Calculated properties

Formula; Space group; Case; Method; Remark; Result
Cu3Ni; Pmm2; -; MS-PBEl; -; "DOS within ~0.2 eV of EF 0.545 states/eV per atom; mean carrier speed at the Fermi energy 4.428 10⁵ m/s"
Pd5YTe; P4/mmm; -; LDA (VWN); -; DOS within ~0.2 eV of EF 0.418 states/eV per atom
MoWSi2C4; P3m1; -; PBEsol+SOC; -; DOS within ~0.2 eV of EF 0.386 states/eV per atom
Nb2CuCS2; P3m1; at 7.5 GPa; r2SCAN; -; DOS within ~0.2 eV of EF 0.245 states/eV per atom
Zn3YCa2; P4/mmm; -; MS-B86bl; -; DOS within ~0.2 eV of EF 0.679 states/eV per atom
InBi; P4/nmm; +0.8% biaxial strain in the (001) plane; r2SCAN-L; doubtful; DOS within ~0.2 eV of EF 0.312 states/eV per atom
RhRu5MoW; Amm2; -; r2SCAN+SOC; -; DOS within ~0.2 eV of EF 0.797 states/eV per atom
MoNb2Hf; P4/mmm; shear strain of +3% between the [001] and [100] directions; HSE06; -; "DOS within ~0.2 eV of EF 0.924 states/eV per atom; mean carrier speed at the Fermi energy 4.787 10⁵ m/s; energy relative to the unstrained structure 0.753 meV per atom; tangential stress 0.674 GPa"
Zr2WTa3; R-3m; -; rev-vdW-DF2; -; DOS within ~0.2 eV of EF 1.501 states/eV per atom
BiInY6O2; Fm-3m; +0.5% uniaxial deformation along [110]; LDA; -; "DOS within ~0.2 eV of EF 0.855 states/eV per atom; energy relative to the unstrained structure 0.177 meV per atom; applied uniaxial stress (σ > 0 for tension) 0.489 GPa"
NiZrGe; P4/nmm; -; LDA; -; DOS within ~0.2 eV of EF 0.528 states/eV per atom
Mo2TiSe6; P3m1; biaxial ε∥ = -0.5%, (0001) plane; r2SCAN; -; DOS within ~0.2 eV of EF 0.146 states/eV per atom
InAl3Se4; Pm-3m; +0.8% uniaxial deformation along [110]; PBEsol; doubtful; DOS within ~0.2 eV of EF 0.494 states/eV per atom
AlGa2N2As; P3m1; -; LDA; -; DOS within ~0.2 eV of EF 0.185 states/eV per atom
CuRuMo2; Cmmm; using the Ta2RuCu cell parameters; HSE06; -; "DOS within ~0.2 eV of EF 0.728 states/eV per atom; mean carrier speed at the Fermi energy 4.172 10⁵ m/s"
1T-TiSe2; -; shear strain of +4.5% between the [1-100] and [0001] directions; r2SCAN+D3(BJ); -; "DOS within ~0.2 eV of EF 0.232 states/eV per atom; mean carrier speed at the Fermi energy 3.273 10⁵ m/s; energy relative to the unstrained structure 1.842 meV per atom; tangential stress 0.557 GPa"
PdAuCa2; Fm-3m; -; TPSS; -; DOS within ~0.2 eV of EF 0.447 states/eV per atom
Al2InPAs2; Immm; -; PBEsol; -; "DOS within ~0.2 eV of EF 0.372 states/eV per atom; Hill shear modulus 41.63 GPa; polycrystalline Young's modulus (Hill) 107.9 GPa; isotropic Poisson ratio (VRH) 0.296; isotropic aggregate VP 5.283 km s⁻¹; isotropic aggregate VS 2.843 km s⁻¹"
Cu4Zn5; I4/mmm; -; HSE06; -; DOS within ~0.2 eV of EF 0.185 states/eV per atom
Li4Cu3Au; P4/mmm; -; WC; -; DOS within ~0.2 eV of EF 0.285 states/eV per atom
MoSi2-type PdTi2; I4/mmm; biaxial ε∥ = -1.5%, (100) plane; r2SCAN; -; "DOS within ~0.2 eV of EF 0.575 states/eV per atom; mean carrier speed at the Fermi energy 4.460 10⁵ m/s; energy relative to the unstrained structure 5.355 meV per atom; average in-plane stress (σxx + σyy)/2 (tensile > 0) -3.655 GPa"
Al2CuZnPt4; Cmmm; -; N12; -; DOS within ~0.2 eV of EF 0.212 states/eV per atom
VPt; P4/mmm; +1% biaxial strain in the (001) plane; LDA (VWN); -; "DOS within ~0.2 eV of EF 0.768 states/eV per atom; mean carrier speed at the Fermi energy 4.172 10⁵ m/s"
MgAg2Sn; P4/mmm; -; PBEsol+SOC; -; DOS within ~0.2 eV of EF 0.313 states/eV per atom